compound	space group	system	theory	remark	result
amorphous ZrO2/amorphous Al2O3 heterostructure	-	O atom (bonded to 3 Al at 1.76 to 1.90 Å; 2.8 Å from the defect's centre; 2.7 Å into the amorphous Al2O3 from the interface) at an O vacancy (charge +2; 4.2 Å into the amorphous Al2O3 from the interface) in a stack	PBEsol ΔSCF on HSE06 geometries	atoms' shifts narrowly missed their lab check; one small model of the interface; includes a wider rearrangement of the stack	O 1s core-level shift relative to the same atom in the defect-free structure 0.87 eV; initial-state part of the defect-induced O 1s BE shift (same atom, with vs. without the defect) 0.81 eV; core-hole screening contribution to the O 1s shift with respect to the same atom in the absence of the defect 0.06 eV
a-GaZnO (Ga:Zn = 1:2)	-	O atom (of a hydroxyl; neighbours Zn at 1.91 Å (which has 4 O), Zn at 1.96 Å (4 O); H at 0.984 Å; 0.98 Å from the defect) at interstitial H (charge +1; as a hydroxyl; nearest metals Zn at 2.3 Å, Zn at 2.4 Å, Ga at 2.5 Å, Zn at 2.8 Å and Zn at 3.0 Å), 1 eV broadening, energies calibrated against the measured ZnO peak	r²SCAN with a full core hole	such values missed their lab check; a learned potential made the glass	O K-edge absorption threshold (taken at a cross-section of 0.25 Mb) 533.35 eV; center of gravity of the O K-edge absorption from 528 to 548 eV 539.51 eV; location of the 1st of 2 maxima in the O K-edge absorption cross-section 538.2 eV; energy of the 2nd of 2 maxima in the oxygen K-edge X-ray absorption spectrum 545.0 eV
a-InZnO (In:Zn = 2:1)	-	O atom (neighbours Zn at 1.90 Å (which has 4 O), In at 2.07 Å (4 O), In at 2.10 Å (6 O); 3.11 Å from the defect) at an O vacancy holding two H (charge 0; as two H on metals; the missing O was bonded to 3 In and 1 Zn; nearest metals In at 2.0 Å, In at 2.1 Å, In at 2.4 Å, Zn at 2.7 Å and In at 3.3 Å)	r²SCAN ΔSCF	not checked against measurements; a learned potential made the glass	O 1s core-level binding energy shift relative to the O average in the defect-free film -0.30 eV
bromine-terminated silicon (111) with one Si-Br bond per top-layer atom	-	etch step (*Si)3SiBr + H2O(g) + H2O(g) → (*Si)3Si(OH) + HBr(g) + H2O(g) (H2O replacing Br, with a second H2O as the proton's relay), computational cell spanning 1.15 nm² in the surface plane	RPBE//r²SCAN+rVV10	not checked against measurements	total adsorption energy of the two co-adsorbed reactants (negative for exothermic adsorption) -0.09 eV; ΣE(isolated products) − ΣE(isolated reactants) -0.11 eV; ΔE (separated reactants → adsorbed products) -0.20 eV; E_des (both gaseous products together) 0.09 eV
amorphous HfO2 surface with OH at an areal density of 6.7 nm⁻²	-	C atom (bonded to 2 F, and to O and Hf of the surface) of intact adsorbed CF2, surface coverage 0.84 nm⁻²	r²SCAN ΔSCF on r²SCAN+rVV10 geometries	its lab check passed, but had no case like this; one small patch, and a learned potential made the glass; partly dissociated, with a bond stretched by over 18%; at best metastable, as a reacted form is lower; a bond of the surface opens	C 1s core ionization energy (relative to the vacuum level of the surface with no adsorbate, calibrated using one experimental peak) 292.98 eV
SiH3Cl* → SiH2Cl* + H* step on Co/Si-terminated CoSi(100) carrying 3.2 preadsorbed N,N'-dimethylacetamidinate (Me-amd) ligands per nm²	-	1.56 nm² cell, Me-amd: N,N'-dimethylacetamidinate	optB88-vdW//rev-vdW-DF2	not checked against measurements; the surface itself rearranges; the layer rearranges into a higher form than its reference, and a lower one may exist; it may split as it lands; the layer rearranges into a lower form than its reference; the layer has a lower arrangement that the search missed	Δ_rE for separately adsorbed species -0.53 eV
reaction H2O* + O* → 2 OH* on Si/Ti-terminated C54-TiSi2(131) (axes a < b < c)	-	-	optB88-vdW//rev-vdW-DF2	the same calculation in rev-vdW-DF2 missed its lab check	ΔE‡ from the separately adsorbed reactants 0.49 eV
bixbyite diindium trioxide	-	Ga_In-Al_In, charge +1, spin 1/2, on the In site with 6 O at a mean 2.18 Å and the In site with 6 O at a mean 2.19 Å, about C1 symmetry, nucleus: Ga with 5 O at 1.91 to 2.06 Å, part of the defect, 2.71 Å from the atom with the most spin	DD-PBE0 on HSE06 geometries	the isotropic part lacks core polarization	⁶⁹Ga isotropic hyperfine coupling -44.8 MHz; anisotropic part (A∥ − a_iso)/2 of the ⁶⁹Ga hyperfine interaction -1.15 MHz
H3PO4-mediated Si–O bond scission in the SiO2 model cluster Si(OH)F2-OSiH3 in water	-	plus 4 explicit H2O, etchant conc. 1 M, proceeding associatively	PBE0-D3(BJ)/SMD//B3LYP-D4	this method missed its lab check	ΔG‡(25 °C, largest rise from reactants or any earlier minimum) 49.3 kJ mol⁻¹; log10 of the Eyring rate constant per bond (s⁻¹) at 25 °C and 1 M etchant 4.2
bare GaAs(110) slab	-	etch step (*As)2(*AsCl)GaCl → the surface without it + GaCl(g) (GaCl leaving; once the site has reacted with 1 Cl2), computational cell spanning 1.35 nm² in the surface plane	r²SCAN+rVV10	a structure isn't fully relaxed; it's only for a move to another site; the saddle may be that of another motion; so low a frequency is only rough	lower bound on the magnitude of the TS imaginary frequency 110 1/cm
adsorbate-free α-Al2O3(1-102)	-	etch step Cl2(g) → Cl (on 1 Al) + Cl (on 1 O) (Cl2 breaking its Cl-Cl bond), computational cell spanning 1.22 nm² in the surface plane	r²SCAN+rVV10	so low a frequency is only rough	lower bound on the magnitude of the TS imaginary frequency 117 1/cm
wurtzite aluminium nitride	P6_3mc	Ge_Al-Ca_Al, charge -1, spin 1/2, about C1 symmetry, nucleus: Al with 4 N at 1.88 to 1.90 Å, 5.15 Å from the atom with the most spin	r²SCAN on HSE06 geometries	this charge is never the stable one	²⁷Al C_Q 1.85 MHz; net spin within the atom's Voronoi cell 0.004 electrons
W(110) (clean surface)	-	C atom (bonded to H and 2 C, and to W of the surface; one of 2 alike) of intact adsorbed benzotriazole, surface coverage 0.88 nm⁻²	r²SCAN ΔSCF on r²SCAN+rVV10 geometries	its lab check passed, but had no case like this	binding energy of the C 1s photoemission line (zero at the Fermi level, calibrated using one measured line) 284.03 eV
PbTiO3 perovskite	-	pseudomorphic (110) layer, equibiaxial strain +2%, crystal symmetry P1	HSE06 on r²SCAN+rVV10 geometries	not checked against measurements	calculated VBM–CBM gap 3.24 eV
bare (100) surface of TiN	-	ordered monolayer of the phosphonic acid C11H26NO3P (R-PO(OH)2 → RPO3H* + ½ H2, R = 11-aminoundecyl), 3.74 molecules per square nanometre, with 1 in the computational cell	BEEF-vdW on rev-vdW-DF2 geometries	not checked against measurements	average reaction energy per adsorbate (uncoated surface and gas as reference, negative = favourable) -3.36 eV; Φ_bare 3.15 eV
Ru(0001), with a quarter layer of O in hcp hollows (2×2)	-	band of the O-C stretch of CH3 bonded to O (one mode per cell) at the reacting site after the step MeOH → OMe* + H* (MeOH dissociates at a bond to H), 1.0 nm² cell	rev-vdW-DF2	the product may have lower forms	bond length averaged over the stretching bonds 1.436 angstrom
(001)-oriented polar orthorhombic Hf0.5Zr0.5O2 (space group Pca2_1) between short-circuited (110)-oriented tungsten electrodes	-	N = 8 cation planes, ordered solid solution, bcc W coherently strained to the film, abrupt single-domain slab, polarization measured from cubic Fm-3m fluorite, P along bottom→top, one H atom inserted between cation planes 5 and 6 from the bottom, one H per 79 Å² in-plane, neutral cell, planes indexed from the interface the polarization points away from	r²SCAN+rVV10	not checked against measurements	average Bader charge of the cations in cation plane 7 2.66 e; average Bader charge of the cations in cation plane 8 2.25 e
hafnon (hafnium(IV) silicate)	-	V_Hf-Si_Hf, charge -1, spin 1/2, about C1 symmetry, nucleus: Hf with 8 O at 2.08 to 2.30 Å, 4.24 Å from the atom with the most spin	r²SCAN on HSE06 geometries	-	net spin within the atom's Voronoi cell 0.000 electrons
CoSi2	Fm-3m	randomly placed Ar atoms on Co sites, 5.8 per 100 lattice sites, or 17% of the Co sites	PBEsol	the lattice partly rebuilt itself on relaxing; a cell changed shape, which a film might not allow	typical Ar–Ar NN distance 3.11 angstrom; typical interatomic distance from argon to the closest cobalt atom 3.32 angstrom; typical interatomic distance from argon to the closest silicon atom 2.71 angstrom; typical Co–Co NN distance 3.66 angstrom; typical interatomic distance from cobalt to the closest silicon atom 2.23 angstrom; typical Si–Si NN distance 2.46 angstrom
amorphous SiO2 on an amorphous InGaZnO4 substrate (structural model 2)	-	Si atom (bonded to 4 O at 1.58 to 1.78 Å; 2.8 Å from the defect's centre; 5.4 Å into the amorphous SiO2 from the interface) at an O vacancy (charge +2; 5.7 Å into the amorphous SiO2 from the interface) in a stack	PBEsol ΔSCF on HSE06 geometries	atoms' shifts narrowly missed their lab check; one small model of the interface; atoms move off their sites; a final state kept from drawing electrons into an empty level; the frozen core made Si's shifts 12% too large in test molecules	silicon 2p binding energy minus its average over the interior of the amorphous SiO2 lacking the defect 2.33 eV; initial-state Si 2p CLS vs. the mean line of the defect-free a-SiO2 interior 2.46 eV; final-state contribution to the Si 2p core-level shift relative to the mean line inside defect-free amorphous SiO2 -0.13 eV
the reactant complex of the gas-phase ligand exchange CoCl2 + SiH2I2 → CoClI + SiH2ClI	-	quartet	ωB97X-D3(BJ)	-	entropy change from the isolated reactants at 298 K and 1 bar -147.5 J/(mol K); r_Co–I (extra reactant–reactant bond) 2.79 angstrom; MBO of the extra Co–I bond between the two reactants 0.37; Σq_Hirshfeld (atoms of reactant 1) -0.42 e; net spin population on the first reactant fragment 2.87
anatase TiO2(001) ALD starting surface with 4.7 terminal hydroxyls (OH) per nm²	-	reaction OH* + phenol → OPh* + H2O (surface group's replacement), cell cross-section 1.28 nm² parallel to the surface	r²SCAN+rVV10	not checked against measurements	E_ads before reaction (negative = bound) -0.90 eV; energy change on going from the separated reactants to the separated products -0.24 eV; ΔE_rxn from the separated reactants to the adsorbed products, prior to desorption -0.63 eV; desorption energy of the gaseous product 0.39 eV
hydroxylated α-cristobalite SiO2(101) with 4.9 single silanols per nm²	-	reaction O-WCl4* + AlEt3 → O-WEtCl3* + AlEt2Cl (ligand swap with a co-reactant; following O-H* + WCl5 → O-WCl4* + HCl; the grafted W is bonded to one O and one OH of the surface), cell cross-section 1.63 nm² parallel to the surface	transition-state theory on r²SCAN+rVV10	not checked against measurements; a lower path may exist; the products lie above the transition state	common logarithm of the rate constant in s⁻¹ for the adsorbed reactant to cross the barrier at 100 °C 9.9; common logarithm of the rate constant in s⁻¹ for the adsorbed reactant to cross the barrier at 200 °C 10.4; common logarithm of the rate constant in s⁻¹ for the adsorbed reactant to cross the barrier at 300 °C 10.7; common logarithm of the rate constant in s⁻¹ for the adsorbed reactant to cross the barrier at 400 °C 10.9
MoCl4(ads) → MoCl3(ads) + Cl(ads) on Mo(321) at a CH3 precoverage of 7.2 nm⁻²	-	1.11 nm² of surface per periodic cell	optB88-vdW//rev-vdW-DF2	the same calculation in rev-vdW-DF2 missed its lab check on clean surfaces' barriers; the layer rearranges into a higher form than its reference, and a lower one may exist; an adsorbed state may be short-lived; the saddle has no imaginary mode on a rigid slab; the search may have missed a lower arrangement of the layer	E_TS − E_IS, with the adsorbed reactant as initial state 0.34 eV
diamond-cubic germanium	Fd-3m	V_Ge-Ga_Ge, charge-state-specific ground-state geometry	DD-r²SCAN	-	P_min (q = -2, E_F at VBM), lowest principal value of the elastic dipole tensor P_ij (P > 0 for expansion) -10.5 eV; middle of the three eigenvalues of the elastic dipole P, charge state q = -2, Fermi level pinned at the VBM, P > 0 for expansion -7.4 eV; highest principal component of the elastic dipole tensor, P_max (charge state -2, Fermi level at the valence band maximum, positive for expansion of the host) 0.3 eV
B-Nb2O5	C2/c	In on Nb's site	r²SCAN with HSE06 band edges	the host's gap is unsure; the carriers probably lie mostly on the host's atoms	ε(0/2−) − E_v 1.32 eV; E_c − ε(0/2−) 2.74 eV
1.9 H/nm² adsorbed on the initially bare 4H-SiC (11-20) surface	-	simulation cell with a 1.07 nm² cross-section parallel to the surface	r²SCAN+rVV10	-	Q_Bader (mean, before modification) of surface Si that ends up bonded to 1 added H 2.76 e; post-modification mean Bader charge of surface Si bound to 1 added H 2.89 e; mean Si–C back-bond length before modification, for back bonds that stay intact, surface Si bonded to 1 of the added H 1.796 angstrom; post-modification average Si–C back-bond distance (unbroken bonds) at surface Si sites with 1 added H 1.876 angstrom
h-boron nitride	-	V_N-Be_B, at the measured lattice, charge +1, spin 1/2, about Cs symmetry, nucleus: B with 2 N at 1.38 Å, with the most spin, mean of 2 alike	DD-PBE0 on HSE06 geometries	this charge is never the stable one	¹¹B isotropic HFCC 91.1 MHz; ¹¹B anisotropic hyperfine constant b (A∥ = a + 2b) 17.9 MHz; ¹¹B quadrupolar coupling constant C_Q -4.62 MHz; net spin within the atom's Voronoi cell 0.363 electrons
rutile SnO2	P42/mnm	interstitial Ca, in the lowest form on its migration path	PBEsol	not checked against measurements	P_min (q = +2, E_F at VBM), lowest principal value of the elastic dipole tensor P_ij (P > 0 for expansion) 10.3 eV; middle of the three eigenvalues of the elastic dipole P, charge state q = +2, Fermi level pinned at the VBM, P > 0 for expansion 16.6 eV; highest principal component of the elastic dipole tensor, P_max (charge state +2, Fermi level at the valence band maximum, positive for expansion of the host) 24.1 eV
a-GaZnO (Ga:Zn = 2:1)	-	O atom (bonded to 2 Ga and 1 Zn; 2.85 Å from the defect) at interstitial H (charge -1; as H on metal; nearest metals Ga at 1.6 Å, Ga at 2.0 Å, Ga at 2.5 Å, Ga at 3.1 Å and Zn at 3.4 Å)	HSE06 on r²SCAN geometries	such values missed their lab check; a learned potential made the glass; usually not the lowest form at this charge	C_Q(¹⁷O) 4.67 MHz
bare Cu(111)	-	Cl atom (bonded to 3 Cu of the surface; one of 3 alike) of reacted BiCl3 (split into Bi (on Cu) and 3 × Cl (on Cu)), coverage 1.14 per nm²	r²SCAN ΔSCF on r²SCAN+rVV10 geometries	not checked against measurements; other products may be lower	Cl 2p3/2 binding energy shift relative to Cl bonded to Bi in gas-phase BiCl3 (work function of the adsorbate-free surface added) -2.21 eV; Cl 2p3/2 BE shift, initial-state part (adsorbate-free surface WF added, reference: Cl bonded to Bi in gas-phase BiCl3) 0.43 eV; Cl 2p3/2 BE shift due to final-state effects, referenced to Cl bound to Bi in BiCl3 vapor (WF of the adsorbate-free surface added to the BE) -2.64 eV
Al(iPr-amd)(CH3)2 adsorbed on Al/Cu-terminated θ-CuAl2(101)	-	iPr-amd: N,N'-diisopropylacetamidinate	r²SCAN+rVV10//rev-vdW-DF2	the same calculation in rev-vdW-DF2 missed its lab check on binding energies	adsorption free energy in the harmonic approximation at 200 °C and 10 Pa 0.46 eV; adsorption free energy in the harmonic approximation at 300 °C and 10 Pa 0.79 eV; adsorption free energy in the harmonic approximation at 400 °C and 10 Pa 1.11 eV